1. TiMo3C2Ge2 (No. 156): PET-OMat-S (machine-learned potential) bulk modulus B 200 GPa
2. HfLi4S4 (No. 121): optB88-vdW bulk modulus B 26 GPa
3. Pt2HfSe5Te (No. 8): rVV10 bulk modulus B 38 GPa
4. CaCu2SiTe4 (I-42m): HSE06 (remark: doubtful: the cell is unstable against strain in DFT) bulk modulus B 42 GPa
5. Pb2GaNbO6 (P4/mmm): PBEsol bulk modulus B 179 GPa
6. Au2PdW3Hf6 (No. 65): PBEsol bulk modulus B 172 GPa
7. AlNiPt2 (No. 123): MACE-MPA-0 (machine-learned potential) bulk modulus B 211 GPa
8. AgSrO2 (No. 123): PET-OMAD-S (machine-learned potential) bulk modulus B 99 GPa
9. VWPt2 (Cmmm): PBEsol bulk modulus B 298 GPa
10. RuCoSrGe2 (No. 119): HSE06 bulk modulus B 80 GPa
11. PdAlO2 (R-3m): PBEsol bulk modulus B 204 GPa
12. AgLi2AsS4 (No. 121): PET-MAD-S 1.6 (machine-learned potential) bulk modulus B 39 GPa
13. Au2ThK2Te4 (No. 12): PET-MAD-S 1.6 (machine-learned potential) (remark: doubtful: the cell is unstable against strain in DFT) bulk modulus B 18 GPa
14. CdNaCs2F6 (No. 225): SevenNet-0 (machine-learned potential) bulk modulus B 31 GPa
15. Cu2Mo (No. 139): PBEsol bulk modulus B 205 GPa
16. wurtzite BeO (P63mc): PET-OMAD-S (machine-learned potential) bulk modulus B 209 GPa; vs measured: bulk modulus 212 GPa (wurtzite, K' fixed at 4)